{"formula": "stannite CdCu₂GeTe₄", "case": "Si interstitial defect (Siᵢ)", "xc": "the study of a defect (r²SCAN+rVV10, against HSE06's band edges)", "defect formation enthalpy at mid-gap EF under the growth conditions most favourable to the defect [eV]": 2.35, "interstitial E_f at EF = Eg/2 (elemental chemical potential) [eV]": 2.32}
{"formula": "Sn₄Mg₇Ca₃", "sg": "C2/m, monoclinic", "xc": "DFT-r2SCAN", "modulus of rigidity (G) [GPa]": 28, "modulus of elasticity [GPa]": 70}
{"formula": "CrPd5As", "sg": "P4/mmm", "xc": "DFT-r2SCAN", "density [g/cm³]": 10.04, "signed distance to the hull of all other phases (positive above) [meV per atom]": -24, "cohesive energy per atom [eV atom⁻¹]": 4.14, "electronic density of states at the Fermi level N(EF) [per eV per atom]": 0.53}
{"formula": "RhHo₃O₆", "sg": "R3̄, rhombohedral", "xc": "DFT-r2SCAN", "average volume per atom [Å^3/atom]": 13.4}
{"formula": "Ti₄TbN₆", "sg": "C2/m, monoclinic", "xc": "DFT-r2SCAN", "density [g/cm³]": 5.73, "signed distance to the hull of all other phases (positive above) [meV per atom]": 78, "electronic density of states at the Fermi level N(EF) [per eV per atom]": 0.17}
{"formula": "Ta₄TiN₅", "sg": "I4/m, tetragonal", "xc": "DFT-r2SCAN", "average volume per atom [Å^3/atom]": 10.4}
{"formula": "AlSc₂₃Ba₂₄O₆₀", "sg": "Pm, monoclinic", "xc": "DFT-r2SCAN", "formation energy [eV atom⁻¹]": -3.41}
{"formula": "Sc3GaN", "sg": "Pm-3m", "case": "partner: Ag(001)", "xc": "DFT-r2SCAN", "r2SCAN work of adhesion to Ag(001) [J/m2]": 2.21}
{"formula": "Ca₂₃Ge₄TeO₃₂", "sg": "Amm2, orthorhombic", "xc": "DFT-r2SCAN", "magnetic moment per atom [Bohr magnetons per atom]": 0.00}
{"formula": "Mn6Si2B", "sg": "P-62m", "case": "(20-21) surface", "xc": "DFT-r2SCAN", "E_surf [J/m2]": 1.95}
{"formula": "CoNiSi4", "sg": "P4/mmm", "case": "interstitial Be", "xc": "DFT-r2SCAN", "binding energy of a single interstitial Be atom [eV]": -1.60, "partial atomic volume of a single added Be atom [Å³]": 3.1, "net cell magnetic moment change ΔM for one added Be atom [μB]": 0.00}
{"formula": "TaCu₂CsSe₄", "sg": "Ama2, orthorhombic", "xc": "r²SCAN+rVV10", "formation energy [eV atom⁻¹]": -0.89}
{"formula": "VZrC₂", "sg": "R3̄m, rhombohedral", "xc": "DFT-r2SCAN", "bulk modulus B [GPa]": 265}
{"formula": "AlInO₃", "sg": "P6₃/mmc, hexagonal", "xc": "r²SCAN, without spin-orbit coupling, averaged at 300 K, over all directions", "average effective mass of holes [m₀]": 2.01}
{"formula": "Zn₄TeS₃", "sg": "Pmm2, orthorhombic", "xc": "HSE06+D3", "formation energy [eV atom⁻¹]": -0.82}
{"formula": "Ti4MoCo", "sg": "P3m1", "xc": "DFT-r2SCAN", "largest local moment [μB]": 1.19, "saturation magnetisation μ_0M_s [T]": 0.26, "Fermi-level spin polarization magnitude [%]": 35}